compound & case & method & mean d(Si-Ti) of the bonds to the surface [Å] & mean net Bader charge of the largest adsorbed fragment per molecule [e] & Δμ per cell vs. the uninhibited surface (positive for positive end outward) [e Å] \\
\hline
clean TiN(100) & inhibitor layer of butylsilane (bound by SiH3(nBu) → SiC4H11* + ½ H2), grafting density 0.6 molecules/nm², 1.78 nm² simulation cell & r2SCAN+rVV10 & 2.85 & -0.53 & -0.25 \\